Simulation summary

- AlN (space group Fm-3m): r2SCAN, of the electrons alone, at long wavelengths linear birefringence 0.000, real part of the refractive index 2.179; vs observed: AlN (P63mc): refractive index 2.15 (infrared)
- Ba3SiO5 (tribarium silicate) (space group No. 140): r2SCAN, of the electrons alone, at long wavelengths linear birefringence 0.011, real part of the refractive index 1.885
- Na2W2O7 (sodium ditungstate) (space group No. 36): r2SCAN, of the electrons alone, at long wavelengths linear birefringence 0.270, real part of the refractive index 2.076
- Hf2TiGeO8 (space group No. 82): r2SCAN, of the electrons alone, at long wavelengths linear birefringence 0.129, real part of the refractive index 2.204
- Mg2GaAlO5 (space group No. 46): r2SCAN, of the electrons alone, at long wavelengths linear birefringence 0.040, real part of the refractive index 1.802
- TaV2O6 (space group No. 1): HSE06, on the structure from r2SCAN+U, of the electrons alone, at long wavelengths linear birefringence 0.165, real part of the refractive index 2.255
- LuAu2ScSe2S2 (space group No. 26): r2SCANh, of the electrons alone, at long wavelengths linear birefringence 0.391, real part of the refractive index 2.750
- α-vanadium(V) oxide: r2SCAN+U, of the electrons alone, at long wavelengths linear birefringence 0.508, real part of the refractive index 2.221; vs observed: refractive index 2.42